Simulation summary

## clean Ir(111), reaction RuCp2 → C10H9Ru* + H* (by C-H scission; RuCp2 = bis(cyclopentadienyl)ruthenium), 1.02 nm² cell
rev-vdW-DF2//r2SCAN+rVV10 results
remark: r2SCAN+rVV10 missed its lab check on barriers; a higher saddle may lie on the way
ΔE‡ relative to the separated reactants: -0.70 eV

## clean Ru(0001), reaction [C3H3N2]* + Ru(tmm)(CO)3 → [C3H3N2]Ru(tmm)(CO)2* + CO (Ru(tmm)(CO)3 = tricarbonyl(trimethylenemethane)ruthenium) at a full inhibitor layer of imidazole (bound by imidazole → C3H3N2* + ½ H2; 4.4 per nm²), 1.57 nm² cell
rev-vdW-DF2//r2SCAN+rVV10 results
remark: not checked against measurements; a spectator ligand has slipped on or left its metal; an unconfirmed saddle; the top may be a constrained point on the way into the layer
ΔE‡ relative to the separated reactants: 0.98 eV
ΔE‡ (from the adsorbed state): 1.56 eV

## bare W(110), reaction Hf(NEtMe)4 → C12H31HfN4* + H* (by C-H scission; Hf(NEtMe)4 = tetrakis(ethylmethylamido)hafnium) at a full inhibitor layer of butanethiol (bound by BuSH → C4H9S* + ½ H2; 6.1 per nm²), 1.48 nm² cell
r2SCAN+rVV10 results
remark: not checked against measurements; from a constrained structure, not a true saddle
ΔE‡ relative to the separated reactants: 5.64 eV
ΔE‡ (from the adsorbed state): 6.23 eV
ΔE_TS = E_TS(with inhibitor) − E_TS(without inhibitor), best site on each surface: 9.05 eV

## amorphous WO3 slab with a surface OH density of 4.1 per nm², modeling the native oxide on tungsten, reaction C5H13O3Si* + H2 → C5H14O3Si + H* at a full inhibitor layer of trimethoxy(propyl)silane (bound by Si(nPr)(OMe)3 + H* → SiC5H13O2* + CH4O; 2.0 per nm²), 1.46 nm² cell
optB88-vdW//r2SCAN+rVV10 results
remark: r2SCAN+rVV10 missed its lab check on layers' densities and losses; one patch of a glass that a learned potential made; the reference surface relaxed to a lower form
ΔE‡ relative to the separated reactants: 2.03 eV
energy of the adsorbed products relative to the separated reactants: 1.51 eV
net reaction energy with reactants and products at infinite separation: 2.54 eV
reaction energy for desorption of the gaseous product: 1.03 eV

## hydroxylated rutile SnO2 (110) slab with 4.7 terminal OH/nm² and 4.7 bridging OH/nm², reaction O-[C3H9Si]* + MoO2Cl2 → O-MoOCl2(O[C3H9Si])* at a full inhibitor layer of (dimethylamino)trimethylsilane (bound by SiMe3(NMe2) + H* → SiC3H9* + C2H7N; 2.3 per nm²), less one molecule per cell,, 1.29 nm² cell
HSE06-D3(BJ)//r2SCAN+rVV10 results
remark: not checked against measurements; a structure isn't fully relaxed; from a constrained structure, not a true saddle; sensitive to the slab's thickness
ΔE‡ relative to the separated reactants: 1.01 eV
ΔE‡ (from the adsorbed state): 2.13 eV

## (0001) facet of hexagonal La2O3 bearing 10.0 hydroxyl (OH) groups per square nanometer, reaction [C6H6N]* + MoCl5 → Cl* + [C6H6N]MoCl4 at a full inhibitor layer of aniline (bound by aniline + OH* → C6H6N* + H2O; 3.3 per nm²), less one molecule per cell,, 1.20 nm² cell
r2SCAN+rVV10 results
remark: not checked against measurements; the slab has a lower form; the surface has many forms, and lower ones may exist
ΔE‡ relative to the separated reactants: -1.29 eV
net reaction energy with reactants and products at infinite separation: -1.39 eV

## amorphous HfO2 with 6.7 OH per nm², reaction O-H* + HfCp(OMe)3 → O-Hf(OMe)3* + CpH (HfCp(OMe)3 = (cyclopentadienyl)trimethoxohafnium) at a full inhibitor layer of aniline (bound by aniline + OH* → C6H6N* + H2O; 4.2 per nm²), 1.19 nm² cell
optB88-vdW//r2SCAN+rVV10 results
remark: not checked against measurements; from a constrained structure, not a true saddle; one patch of a glass that a learned potential made
ΔE‡ relative to the separated reactants: 2.63 eV
ΔE‡ (from the adsorbed state): 3.48 eV
ΔE_TS = E_TS(with inhibitor) − E_TS(without inhibitor), best site on each surface: 4.27 eV

## Mo(110)-(2×1)-O (0.5 ML, threefold hollow sites), reaction [C4H9S]* + HfCl4 → Cl* + [C4H9S]HfCl3* at a full inhibitor layer of butanethiol (bound by BuSH → C4H9S* + ½ H2; 5.0 per nm²), less one molecule per cell,, 1.82 nm² cell
optB88-vdW//r2SCAN+rVV10 results
remark: not checked against measurements; the reference layer relaxed to a lower form; the top may be a constrained point on the way into the layer
ΔE‡ relative to the separated reactants: -0.32 eV

## native cobalt oxide, modelled as wurtzite CoO(0001) with 5.7 bridging OH/nm², reaction O-H* + Hf(NMe2)4 → O-Hf(NMe2)3* + HNMe2 (Hf(NMe2)4 = tetrakis(dimethylamido)hafnium) at a full inhibitor layer of bis(dimethylamino)dimethylsilane (bound by SiMe2(NMe2)2 + H* → SiC4H12N* + C2H7N; 2.8 per nm²), 1.40 nm² cell
optB88-vdW//r2SCAN+rVV10 results
remark: not checked against measurements; from a constrained structure, not a true saddle; this method nearly closes the oxide's gap
ΔE‡ relative to the separated reactants: 5.05 eV
ΔE‡ (from the adsorbed state): 5.90 eV

## amorphous SiO2 with 4.1 OH per 100 Å² of surface, reaction AlH3(NMe3) → AlH3* + NMe3 (AlH3(NMe3) = trihydrido(trimethylamine)aluminium) at a full inhibitor layer of (dimethylamino)trimethylsilane (bound by SiMe3(NMe2) + H* → SiC3H9* + C2H7N; 2.8 per nm²), 1.45 nm² cell
optB88-vdW//r2SCAN+rVV10 results
remark: not checked against measurements; from a constrained structure, not a true saddle; one patch of a glass that a learned potential made; the products lie above the transition state; the slab has a lower form
ΔE‡ relative to the separated reactants: -0.07 eV
ΔE_TS = E_TS(with inhibitor) − E_TS(without inhibitor), best site on each surface: 0.44 eV

## bare Cu(111), reaction Ru(tmm)(CO)3 → Ru(tmm)(CO)2* + CO* (Ru(tmm)(CO)3 = tricarbonyl(trimethylenemethane)ruthenium) at a full inhibitor layer of octylphosphonic acid (bound by OctPO3H2 → PC8H18O3* + ½ H2; 5.4 per nm²), 1.48 nm² cell
optB88-vdW//r2SCAN+rVV10 results
remark: not checked against measurements; a surface atom is drawn up, over an unknown barrier; from a constrained structure, not a true saddle; the inhibitors move aside, over an unknown barrier
ΔE‡ relative to the separated reactants: 6.03 eV
ΔE‡ (from the adsorbed state): 6.47 eV
ΔE_TS = E_TS(with inhibitor) − E_TS(without inhibitor), best site on each surface: 6.07 eV

## Si(100)-(2×1), with one NH2 and one H on each dimer, and every NH2 on the same side of the row, reaction [C4H9S]* + HfCl4 → Cl* + [C4H9S]HfCl3 at a full inhibitor layer of butanethiol (bound by BuSH + NH2* → C4H9S* + NH3; 3.4 per nm²), less one molecule per cell,, 1.18 nm² cell
rev-vdW-DF2//r2SCAN+rVV10 results
remark: not checked against measurements; an unconfirmed saddle
ΔE‡ relative to the separated reactants: -0.09 eV
ΔE‡ (from the adsorbed state): 1.23 eV

## clean TiN(100), reaction Ru(EtCp)2 → C14H17Ru* + H* (by C-H scission, on the surface's metal atoms; Ru(EtCp)2 = bis(ethylcyclopentadienyl)ruthenium) at a full inhibitor layer of diethyl disulfide (bound by Et2S2 → 2 C2H5S*; 2.8 per nm²), less one molecule per cell,, 1.78 nm² cell
optB88-vdW//r2SCAN+rVV10 results
remark: not checked against measurements
ΔE‡ relative to the separated reactants: 1.17 eV
ΔE‡ (from the adsorbed state): 2.15 eV
ΔE_TS = E_TS(with inhibitor) − E_TS(without inhibitor), best site on each surface: 0.96 eV

## clean Rh(111), reaction Ru(EtCp)2 → C14H17Ru* + H* (by C-H scission; Ru(EtCp)2 = bis(ethylcyclopentadienyl)ruthenium) at a full inhibitor layer of (dimethylamino)trimethylsilane (bound by SiMe3(NMe2) → SiC5H14N* + ½ H2; 2.0 per nm²), less one molecule per cell,, 0.99 nm² cell
rev-vdW-DF2//r2SCAN+rVV10 results
remark: not checked against measurements; its electronic state is in doubt; r2SCAN+rVV10's magnetism here may be an artefact
ΔE‡ relative to the separated reactants: -0.28 eV
ΔE_TS = E_TS(with inhibitor) − E_TS(without inhibitor), best site on each surface: 1.15 eV
energy of the adsorbed products relative to the separated reactants: -1.00 eV

## a-Si3N4 with 4.3 NH2/nm² and 4.3 NH/nm², reaction N-H* + HfCl4 → N-HfCl3* + HCl at a full inhibitor layer of (3-aminopropyl)triethoxysilane (bound by APTES → SiC9H22NO3* + H*; 1.7 per nm²), less one molecule per cell,, 1.16 nm² cell
rev-vdW-DF2//r2SCAN+rVV10 results
remark: not checked against measurements; an unconfirmed saddle; its edge-sharing tetrahedra may be unusually reactive; one patch of a glass that a learned potential made; the slab has a lower form
ΔE‡ relative to the separated reactants: -1.43 eV
ΔE‡ (from the adsorbed state): 0.68 eV
ΔE_TS = E_TS(with inhibitor) − E_TS(without inhibitor), best site on each surface: -0.36 eV

## NiSi(010) (bare, space group Pnma, shortest axis b), reaction Hf(NMe2)4 → Hf(NMe2)3* + NMe2* (Hf(NMe2)4 = tetrakis(dimethylamido)hafnium) at a full inhibitor layer of aniline (bound by aniline → C6H6N* + H*; 2.7 per nm²), less one molecule per cell,, 1.13 nm² cell
rev-vdW-DF2//r2SCAN+rVV10 results
remark: not checked against measurements; an unconfirmed saddle; the slab has a lower form
ΔE‡ relative to the separated reactants: -0.17 eV
ΔE‡ (from the adsorbed state): 0.82 eV
ΔE_TS = E_TS(with inhibitor) − E_TS(without inhibitor), best site on each surface: 1.86 eV

## hydroxylated wurtzite ZnO(0001) (5.6 bridging OH/nm²), reaction O-[C3H9Si]* + MoO2Cl2 → O-MoOCl2(O[C3H9Si])* at a full inhibitor layer of (dimethylamino)trimethylsilane (bound by SiMe3(NMe2) + H* → SiC3H9* + C2H7N; 2.8 per nm²), less one molecule per cell,, 1.44 nm² cell
r2SCAN+rVV10 results
remark: not checked against measurements; an unconfirmed saddle; other bonds change too; the polar slab has an unscreened field
ΔE‡ relative to the separated reactants: -0.13 eV
ΔE‡ (from the adsorbed state): 2.25 eV

## amorphous MoO3 slab with a surface OH density of 4.1 per nm², modeling the native oxide on molybdenum, reaction O-[C4H12NSi]* + HfCl4 → O-HfCl3* + [C4H12NSi]Cl at a full inhibitor layer of bis(dimethylamino)dimethylsilane (bound by SiMe2(NMe2)2 + H* → SiC4H12N* + C2H7N; 2.0 per nm²), 1.46 nm² cell
optB88-vdW//r2SCAN+rVV10 results
remark: not checked against measurements; an unconfirmed saddle; one patch of a glass that a learned potential made
ΔE‡ relative to the separated reactants: -0.12 eV
ΔE‡ (from the adsorbed state): 1.08 eV

## bare cubic TaN(100), distorted, reaction Mo(cht)(CO)3 → Mo(cht)(CO)2* + CO* (Mo(cht)(CO)3 = tricarbonyl(cycloheptatriene)molybdenum), 1.54 nm² cell
rev-vdW-DF2//r2SCAN+rVV10 results
remark: r2SCAN+rVV10 missed its lab check on barriers; a structure isn't fully relaxed; its electronic state is in doubt; the ideal slab's distortion is peculiar to this cell
ΔE‡ relative to the separated reactants: -1.48 eV

## bare Co(0001), reaction Ru(cymene)(chd) → Ru(cymene)* + chd* (Ru(cymene)(chd) = (1,3-cyclohexadiene)(p-cymene)ruthenium), 1.47 nm² cell
optB88-vdW//r2SCAN+rVV10 results
remark: r2SCAN+rVV10 missed its lab check on barriers
ΔE‡ relative to the separated reactants: -0.31 eV

## amorphous Al2O3 with 7.2 OH per nm², reaction O-H* + InMe3 → O-InMe2* + CH4 (InMe3 = trimethylindium) at a full inhibitor layer of aniline (bound by aniline + OH* → C6H6N* + H2O; 4.5 per nm²), less one molecule per cell,, 1.11 nm² cell
optB88-vdW//r2SCAN+rVV10 results
remark: not checked against measurements; one patch of a glass that a learned potential made; the slab has a lower form
ΔE‡ relative to the separated reactants: 0.17 eV
ΔE‡ (from the adsorbed state): 1.40 eV
ΔE_TS = E_TS(with inhibitor) − E_TS(without inhibitor), best site on each surface: 1.05 eV
energy of the adsorbed products relative to the separated reactants: -1.34 eV
net reaction energy with reactants and products at infinite separation: -1.60 eV